## Sn3S5Se in P3m1, trigonal, phosphorus on the sulfur site (P(S)) (site 1 of 5), on 1 of 20 sublattice sites
PBE+D3(BJ) results
remark: doubtful
net μ_spin per cell: 0.202 Bohr magnetons
maximum site-projected spin moment: 0.023 Bohr magnetons

## Li2TaSbO6 in R3, rhombohedral, molybdenum on the tantalum site (Mo(Ta)), on 1 of 4 sublattice sites
DFT (LDA) results
net μ_spin per cell: 0.998 Bohr magnetons
maximum site-projected spin moment: 0.642 Bohr magnetons